NiCo3Fe4 [Cmmm, #65]
functional: DFT (r2SCAN)
mean atomic volume: 11 A^3/atom

SnWS4 [P-6m2, #187], under biaxial strain of +1.2% in the (0001) plane
functional: PBE+D3(BJ)
computed bandgap: 0.0 eV

TaSi2C3 [P3m1, #156], under biaxial strain of -1.6% in the (0001) plane
functional: DFT (PBEsol)
mean density of states in a window of roughly ±0.4 eV centred on EF: 0.222 states/eV per atom
E(ε) − E(0): 8.763 meV per atom
mean biaxial stress (tension positive): -7.678 GPa

W4VSi10 [I4/mmm, #139], at 8 GPa
functional: DFT (PBE)
lattice parameter along the a axis: 3.170 angstrom
c-axis length: 38.89 angstrom
ρ: 9.072 g cm⁻³
⟨dNN⟩: 2.555 angstrom
minimum first-shell coordination distance d_min of W: 2.580 angstrom
largest W–ligand distance in the first coordination shell: 2.638 angstrom

ordered Ge0.75Si0.25 [P-6m2, #187], +1% strain applied along the [0001] axis
functional: DFT (PBE)
lowest ω_opt(Γ) (< 0 if imaginary): 50.58 cm-1

Al2O3 [R3m]
functional: DFT (PBEsol)
lattice parameter along the a axis: 3.017 angstrom
c-axis length: 17.32 angstrom
ρ: 3.720 g cm⁻³
⟨dNN⟩: 1.868 angstrom
measured: Al2O3 (hexagonal, R-3c): density 3.99 g/cm³ (298 K)

PbSiAs2 [R3m, #160], at 1.5 GPa
functional: DFT (LDA)
mean atomic volume: 26 A^3/atom

BaSrRuO4 [I4mm], +2% biaxial strain in the (001) plane
functional: PET-MAD-S 1.6 (machine-learned potential)
mean atomic volume: 15 A^3/atom